Simulation summary

LiNbO3-type MnO3Ti, temperature: 300, mass of: Mn, mass: 24.0 by Boltzmann equation in r²SCAN+U, with Mn's mass set to 24 (remark: without scattering by spins) → r2SCAN+U Boltzmann-transport lattice thermal conductivity κ_lat at 300 K, averaged over x, y and z, with the mass of one element artificially changed 8.69 W/(m K), lattice thermal conductivity along the most conductive direction at 300 K from the Boltzmann transport equation (r2SCAN+U, atomic mass of one element changed) 8.90 W/(m K), lattice thermal conductivity along the least conductive direction at 300 K (BTE, r2SCAN+U, atomic mass of one element modified) 8.27 W/(m K), κ_L,max/κ_L,min at 300 K with the mass of one element modified (r²SCAN+U, BTE) 1.08, average κ_L without isotope scattering at 300 K (r2SCAN+U BTE, one element's mass changed) 8.72 W/(m K), lattice thermal conductivity along the a axis at 300 K from the Boltzmann transport equation using r²SCAN+U, with the mass of one element altered 8.90 W/(m K)
Bi2Hg (P-3m1) by r²SCAN → magnetic moment 0.00 μ_B/atom
N5TaTi4 (I4/m) by r²SCAN → G 195 GPa, Young modulus 482 GPa
BaMg4Tl2 (P42/mnm) by r²SCAN → magnetic moment 0.00 μ_B/atom